Q: What does transition-state theory on rev-vdW-DF2//r2SCAN+rVV10 give for the reaction RuO4 → RuO4* (between the inhibitors) at a full inhibitor layer of aniline (bound by aniline → C6H6N* + ½ H2; 5.4 per nm²), less one molecule per cell, on clean Cu(111) (1.48 nm² cell, gas at 10 Pa) (remark: not checked against measurements; from a constrained structure, not a true saddle; the top may be a constrained point on the way into the layer; with estimated vibrations)?
A: The log10 of the back-reaction rate constant in s⁻¹ at 250 °C is -14.8 and the lg of the reactive collision probability at the surface at 250 °C is -10.2.

Task: estimate the r2SCAN + spin-orbit coupling + Boltzmann transport with a constant mean free path result for Cu2SnTe3 in Imm2 (r2SCAN structure, axes a < c < b) (remark: not checked against measurements; without dispersion, so weakly bound layers or chains may lie too far apart; its Fermi surface is small, so slight doping could change this greatly; it has a gap, or nearly one, in some functional, so may be no metal).
Answer: transverse orbital magnetoresistance ratio averaged over three axes for field times mean free path of 100 T nm 2.5 %, transverse orbital magnetoresistance ratio averaged over three axes for field times mean free path of 1000 T nm 130 %, orbital contribution to the longitudinal magnetoresistance at Bλ = 100 T nm, averaged over x, y and z 0.47 % and orbital contribution to the longitudinal magnetoresistance at Bλ = 1000 T nm, averaged over x, y and z 6.3 %

Q: What does ωB97M-V without VV10//ωB97X-D3(BJ) give for gaseous ZrCp2Me (name: bis(cyclopentadienyl)(methyl)zirconium) (remark: not checked against measurements)?
A: The electronic contribution to the mean static polarizability is 23.3 Å³.

Task: estimate the detailed balance with unit sticking on optB88-vdW//rev-vdW-DF2 result for AlBr3 adsorbed on the Al-terminated Al3Ta(110) surface (remark: the same calculation in rev-vdW-DF2 missed its lab check on binding energies).
Answer: desorption rate constant at 200 °C, log10(k/s⁻¹) -7.9, desorption rate constant at 300 °C, log10(k/s⁻¹) -3.6 and desorption rate constant at 400 °C, log10(k/s⁻¹) -0.7

Task: estimate the r2SCAN+rVV10 result for polar orthorhombic (Pca21) HfO2 with Al on 6.25% of the cation sites and Nb on 6.25% of the cation sites (stress-free, one quasi-random Hf28Al2Nb2O64 cell, uniform polarization reversal with the polar and spacer layers swapping roles) (remark: this method missed its lab check; real films switch at far lower fields).
Answer: intrinsic coercive field from the maximum slope of the switching path, forward 10.8 MV/cm and intrinsic E_c from the steepest slope of the path (backward) 10.7 MV/cm

Q: What does LAK on r2SCAN geometries give for W-substituted beta-Ga2O3 (C2/m, Ga-site fraction 2.5%, dopant concentration 9.5×10²⁰ cm⁻³) (periodic array of neutral dopants, site beside 6 O, at the undoped r2SCAN lattice, no spin-orbit coupling) (remark: not checked against measurements)?
A: The computed forbidden energy gap of the dopant-free host is 3.245 eV.

Q: What does DFT-PBEsol give for Si substituting for Sc at the coincidence interface of Al3Sc(111) with Ru(0001) (one solute atom per 0.87 nm², matched at 3:13 surface cells, rotated by 16.1°, Ru strained by 2.7% and 2.7%) (remark: not checked against measurements; an idealized interface, with no sites tried inside the Ru; the solute relaxes over 1 Å off that site)?
A: The segregation energy at the most stable site, relative to a substitutional site in bulk Al3Sc (negative = favorable segregation) is -1.69 eV.

Q: What does DFT-r2SCAN give for Si3N4 in P63/m (β-Si3N4-type structure, in shear on (11-20) along [0001], other stresses relaxed) (remark: this method missed its lab check; the crystal gives way abruptly)?
A: The ideal shear strength (first maximum of the true stress) is 23.8 GPa.

Task: estimate the DFT-r2SCAN result for Ge-doped polar orthorhombic ZrO2 (Pca2₁) with Ge on 6.25% of cation sites (stress-free, one quasi-random Zr30Ge2O64 cell, single domain, axis 1 the long one and 3 along the polarization as counted from fluorite) (remark: not checked against measurements).
Answer: elastic stiffness C11 281 GPa, elastic stiffness C22 370 GPa, elastic stiffness C33 379 GPa, elastic stiffness C23 130 GPa, elastic stiffness C13 86 GPa and elastic stiffness C12 110 GPa

Q: What does HISS give for O vacancy with added H near the amorphous HfO2/amorphous InGaZnO4 interface (1.0 Å into the amorphous InGaZnO4 from interface 1) (remark: one site in one model; shallow levels aren't counted; the passivant doesn't stay bonded at the defect; includes a wider rearrangement of the stack)?
A: The stable charge state across the a-InGaZnO4 band gap is 3 e.

Task: estimate the LAK on r2SCAN geometries result for an O atom (bonded to 2 In, 1 Ga and 1 Zn; 2.78 Å from the defect) at interstitial H (charge +1; as a hydroxyl; nearest metals Zn at 2.3 Å, In at 2.4 Å, Ga at 2.5 Å, Zn at 2.7 Å and In at 3.0 Å) in amorphous In-Ga-Zn oxide (In:Ga:Zn = 4:2:3) (remark: such values missed their lab check; a learned potential made the glass; includes a lasting rearrangement of the glass).
Answer: ¹⁷O quadrupole coupling C_Q (eQV_zz/h) -2.30 MHz

Task: estimate the DFT-HSE06 result for the (H_{i}–O_{i}) defect complex in c-In2O3 (in its lowest form at each charge) (remark: not checked against measurements).
Answer: charge-state transition level (1+/1-) referenced to the VBM 1.90 eV, pressure coefficient of ε(+1/-1) − E_V 1 meV/GPa and linear pressure coefficient of E_CBM − ε(+1/-1) 36 meV/GPa

Task: estimate the r2SCAN+rVV10 + spin-orbit coupling result for Sn on S's site in free-standing monolayer SnS (puckered) (remark: an unsure charge correction; such values missed their lab check).
Answer: charge-state transition level (1-/2-) referenced to the VBM 1.68 eV, charge-state transition level (1-/2-) under the CBM 0.11 eV and ε(-1/-2) − E_vac -3.28 eV

Q: What does scalar-relativistic ωB97M-V give for an isolated pair of neutral Si and S atoms (lowest electronic state found, head-on collision, by centre-of-mass energy) (remark: not checked against measurements)?
A: The minimum approach distance at an energy of 1000 eV is 0.4157 Å and the minimum approach distance at an energy of 3000 eV is 0.2506 Å.

Task: estimate the HSE06 on r2SCAN geometries result for an O atom (bonded to 1 In, 1 Ga and 2 Zn; 2.73 Å from the defect) at an O vacancy holding two H (charge 0; as two H on metals; the missing O was bonded to 3 In and 1 Zn; nearest metals Zn at 1.9 Å, In at 2.2 Å, In at 2.2 Å, In at 2.3 Å and Ga at 3.1 Å) in a-InGaZnO4 obtained at a quenching rate of 3 K ps⁻¹ (remark: such values missed their lab check; a learned potential made the glass).
Answer: ¹⁷O quadrupole coupling C_Q (eQV_zz/h) -3.13 MHz

Q: What does DFT-r2SCAN give for the point defect Pd_{i} in monoclinic HfO2 (in the lowest form on its migration path) (remark: not checked against measurements)?
A: The minimum principal component of the elastic dipole tensor for q = 0 (positive = expansive) is 8.6 eV, the intermediate eigenvalue of the elastic dipole tensor in charge state 0 (positive for lattice expansion) is 12.7 eV and the largest eigenvalue of the defect force-dipole tensor at charge 0 (positive when the defect expands the lattice) is 17.3 eV.

Task: estimate the DD-PBE0 on HSE06 geometries result for the point defect Ga_{Si} in 4H-SiC (4H polytype, charge 0, spin 1/2, on the hexagonal site of Si, about C1 symmetry, nucleus: Si with 4 C at 1.87 to 1.91 Å, 1.87 Å from the atom with the most spin) (remark: rough, as it's sensitive to the k-mesh; the isotropic part lacks core polarization).
Answer: isotropic ²⁹Si hyperfine parameter A_iso 17.1 MHz and ²⁹Si anisotropic HFCC A_aniso (A∥ = A_iso + 2A_aniso) -2.06 MHz

Task: estimate the r2SCAN + Boltzmann transport with a constant mean free path result for SrAl2Ge2 in P-3m1 (r2SCAN structure) (remark: this method missed its lab check; its Fermi surface is small, so slight doping could change this greatly; it has a gap, or nearly one, in some functional, so may be no metal; the mean Hall coefficient's sign depends on the scattering that is assumed; the bands' parts of the mean Hall coefficient nearly cancel, so unequal scattering could change even its sign; so anisotropic that a polycrystal's value can lie far from the mean).
Answer: ordinary Hall coefficient for B ∥ a and ω_cτ ≪ 1 at 295 K (R_H < 0 for electrons) -71.1 ×10⁻¹⁰ m³/C, 295 K low-field ordinary Hall coefficient (B along c, electrons negative, holes positive) -49.7 ×10⁻¹⁰ m³/C and orientationally averaged weak-field ordinary Hall coefficient at 295 K -64.0 ×10⁻¹⁰ m³/C

Task: estimate the DFT-r2SCAN result for C on Si's site next to Sn on Si's site in alpha-quartz SiO2 in P3221 (charge 0, C1 symmetry, local vibrational mode: the highest of 5, in a phonon gap) (remark: its lab check passed, but had no case like this; the structure may be metastable in r2SCAN).
Answer: ¹²C→¹³C isotope shift of the harmonic frequency for the defect's C atom -7.4 cm⁻¹ and harmonic wavenumber shift Δν for ¹⁸O-for-¹⁶O substitution at a neighboring oxygen atom -3.7 cm⁻¹

Q: What does DFT-r2SCAN give for a neutral N vacancy in HfN in Fm-3m (removed N referred to the pure element) (remark: not checked against measurements)?
A: The E_form is 3.31 eV.

Q: What does DFT-r2SCAN give for polar orthorhombic (Pca21) HfO2 with Y on 6.25% of the cation sites, Si on 3.12% of the cation sites and compensating vacancies on 1.56% of the O sites (stress-free, one quasi-random Hf29Y2SiO63 cell, single domain, axis 1 the long one and 3 along the polarization as counted from fluorite) (remark: not checked against measurements)?
A: The piezoelectric coefficient e33 is -0.83 C m⁻², the piezoelectric coefficient e31 is -1.18 C m⁻², the piezoelectric coefficient e32 is -1.01 C m⁻², the piezoelectric coefficient e15 is -0.08 C m⁻² and the piezoelectric coefficient e24 is 0.63 C m⁻².

Task: estimate the DFT-HSE06 result for a Ga dangling bond (backed by three N) with Si in place of the Ga near the interface of SiO2 on the polar faces of GaN (0.6 Å into the GaN from interface 1, the Ga face, (0001), of GaN against SiO2) (remark: one site in one model).
Answer: net spin moment, q = +1 1 μB, closest-neighbor bond length of the Si atom, to N, charge state +1 1.773 Å, net atomic charge on the Si atom from IAO population analysis, charge state +1 1.11 e and largest Hirshfeld atomic magnetic moment, on Si, in charge state +1 0.57 μB

Q: What does DFT-r2SCAN give for a Ga atom (bonded to 4 O; 3.25 Å from the defect) at interstitial H (charge -1; as H on metal; nearest metals In at 1.9 Å, In at 2.0 Å, In at 2.4 Å, Ga at 2.7 Å and Ga at 3.2 Å) in amorphous indium gallium oxide with an atomic In:Ga ratio of 2:1 (remark: not checked against measurements; a learned potential made the glass; usually not the lowest form at this charge; without the cell's charged background, about 0.2 eV higher per unit of positive charge; with the core hole its sign may differ)?
A: The initial-state Ga 1s core-level shift (CLS) from the mean Ga binding energy in the defect-free film is -0.56 eV and the ΔE_B(Ga 1s, initial state) with respect to the same site in the defect-free cell is -0.22 eV.

Task: estimate the transition-state theory on rev-vdW-DF2//r2SCAN+rVV10 (no better than guessing on published processes) result for the initial uptake of B2H6 with no inhibitor on Si0.5Ge0.5(100)-(2×1), with one Cl on each dimer atom versus amorphous SiO2 with 4.1 OH per nm² (precursor at 10 Pa) (remark: this method missed its lab check on sticking probabilities; first steps on ideal surfaces, not a film's selectivity; one patch of a glass that a learned potential made; the limits are for a further step that takes 1 s or no time; the slab has a lower form; this approach missed its lab check on selectivity; uptake on Cl-terminated SiGe may be too low).
Answer: lower bound on the uptake rate ratio of chlorine-terminated SiGe to SiO2 at 400 °C (in orders of magnitude) -13.3, lower bound on the uptake rate ratio of chlorine-terminated SiGe to SiO2 at 500 °C (in orders of magnitude) -13.3, lower bound on the uptake rate ratio of chlorine-terminated SiGe to SiO2 at 600 °C (in orders of magnitude) -13.3, upper bound on log10 of the uptake rate ratio of Cl-terminated SiGe to SiO2 at 400 °C -6.1, upper bound on log10 of the uptake rate ratio of Cl-terminated SiGe to SiO2 at 500 °C -5.3 and upper bound on log10 of the uptake rate ratio of Cl-terminated SiGe to SiO2 at 600 °C -4.6

Q: What does PBEsol on rescaled r2SCAN geometries give for a freestanding (111) thin film (t = 1.15 nm) of Al in Fm-3m (5 atomic layers, with 7.3 O atoms/nm² adsorbed in an ordered layer on the top face, 300 K, current along [10-1]) (remark: not checked against measurements)?
A: The conductance per unit width in the ballistic limit (Fermi energy shifted by -0.2 eV) is 12.7 G₀/nm, the conductance per unit width in the ballistic limit (Fermi energy shifted by -0.1 eV) is 12.8 G₀/nm, the conductance per unit width in the ballistic limit (Fermi energy shifted by +0.1 eV) is 13.5 G₀/nm and the conductance per unit width in the ballistic limit (Fermi energy shifted by +0.2 eV) is 13.5 G₀/nm.

Task: estimate the r2SCAN+rVV10 result for cobalt-doped tetragonal Hf0.5Zr0.5O2 (space group P42/nmc) with Co on 3.12% of its cation sites and compensating vacancies on 1.56% of its O sites (stress-free, one quasi-random Zr16Hf15CoO63 cell) (remark: not checked against measurements).
Answer: computed E_gap (counting any defect levels) 2.38 eV

Q: What does PBEsol + Boltzmann transport with a constant mean free path give for the Pd-Bi compound PdBi2 in I4/mmm (r2SCAN structure) (remark: the same calculation in r2SCAN missed its lab check; without dispersion, so weakly bound layers or chains may lie too far apart; the lattice has imaginary phonons at 295 K in one or more functionals)?
A: The Hall carrier concentration n_H at 295 K (from the magnitude of the mean R_H) is 2.61 ×10²² cm⁻³ and the Hall mobility at 295 K divided by the mean free path in nm is 1.94 cm2/V·s.

Q: What does r2SCAN-D4//ωB97X-D3(BJ) give for the gas-phase dissociative electron attachment e⁻ + WF5(OtBu) → WF4(OtBu) + F⁻ (remark: not checked against measurements)?
A: The thermochemical threshold at 0 K is 2.17 eV.

Q: What does PBE0-D3(BJ) on r2SCAN+rVV10 geometries give for the reaction Al-N + H2O → Al-OH + H-N of one molecule with one Al-N bond in Al3O3N glass (at one 1.82 Å bond picked as typical, with the attacked Al bonded to 2 O and 2 N, and the leaving N to 4 Al at angles of 106°, 115° and 127° to the bond) (remark: a learned potential made the glass; the attacked bond doesn't fully break)?
A: The computed HOMO–LUMO gap of the transition-state cell at Γ is 5.69 eV and the computed band gap E_g of the simulation cell (Γ point, product) is 5.59 eV.

Task: estimate the r2SCAN with half a core hole result for the mean spectrum of 8 random O atoms in amorphous indium zinc oxide with an atomic In:Zn ratio of 1:1 (defect-free, quenched sample 4, 1 eV broadening, energy scale calibrated to ZnO's measured peak) (remark: not checked against measurements; a learned potential made the glass).
Answer: O K-edge absorption cross section at the 1st of 2 peaks 0.91 Mb and cross section at the 2nd of 2 maxima in the O K-edge NEXAFS 0.95 Mb

Task: estimate the ωB97M-V//ωB97X-D3(BJ) result for the gas-phase dissociation Ru(EtCp)Me⁺ → Ru(EtCp)⁺ + CH3 (remark: not checked against measurements).
Answer: dissociation energy D_0 1.74 eV

Q: What does HSE06 (partly with r2SCAN force constants) + T-matrix and Boltzmann transport give for the point defect Cu_{Al} in alpha-Al2O3 in R-3c (neutral, 2 unpaired electrons, 1e20 defects/cm³) (remark: the same calculation in r2SCAN missed its lab check; leaves out scattering by the defect's spin or reorientation)?
A: The ⟨τ_ph-def⁻¹⟩ at 2 THz is 0.20 ns⁻¹, the ⟨τ_ph-def⁻¹⟩ at 3 THz is 1.3 ns⁻¹, the ⟨τ_ph-def⁻¹⟩ at 4 THz is 5.2 ns⁻¹, the ⟨τ_ph-def⁻¹⟩ at 6 THz is 67 ns⁻¹, the ⟨τ_ph-def⁻¹⟩ at 8 THz is 85 ns⁻¹ and the ⟨τ_ph-def⁻¹⟩ at 12 THz is 58 ns⁻¹.